Computed values

According to DFT (PBEsol), PbGe3Te4 in R3m, #160 (at a pressure of 1 GPa) has a strong-absorption onset (α = 10 μm⁻¹) of 0.910 eV, a reflectance R at λ = 589 nm of 70.05 %, a refractive index n (λ = 589 nm) of 4.347, an imaginary refractive index (589 nm) of 5.428, a refractive index n (λ = 193 nm) of 1.141 and an imaginary refractive index (193 nm) of 1.903.
At the TPSS level, Ti8SiGeC4S2 in Imm2, #44 shows a computed bandgap of 0.00 eV.